Simulation summary

Ti3Cr2N5 (C2/m) / MACE-MPA-0 (machine-learned potential) / formation enthalpy -1.3 eV/atom
CFLa₂ (R-3m, no. 166) / SevenNet-l3i5 (machine-learned potential) / formation enthalpy -1.5 eV/atom
GaInSc₂Se₆ (P-6m2, no. 187) / TPSS / formation enthalpy -1.0 eV/atom
H₂NNa (P4₂/ncm, no. 138) / MACE-MPA-0+D3(BJ) (machine-learned potential) (remark: doubtful: it relaxed to a cell whose proportions differ from the given one's by over 8%) / formation enthalpy -0.5 eV/atom; vs measured: H2NNa (rhombic, Fddd): formation enthalpy -124 kJ/mol (298 K)
6H-SiC (P63mc), started as P63mc (form 1) / vdW-DF-cx (remark: doubtful: it includes the strain energy of another functional's geometry) / formation enthalpy -0.3 eV/atom; vs measured: formation enthalpy -65.2 kJ/mol (6H, 298 K)
θ-Ni2Si (P63/mmc) / r²SCAN / formation enthalpy -0.5 eV/atom; vs measured: Ni2Si (anti-PbCl2 type, low-temperature form, Pnma): formation enthalpy -132 kJ/mol (298 K)
WMo2ReS8 (Pmm2) / rev-vdW-DF2 / formation enthalpy -0.9 eV/atom
Cd₃HgS₄ (Cmmm, no. 65) / BLYP (remark: doubtful: it includes the strain energy of another functional's geometry) / formation enthalpy -0.4 eV/atom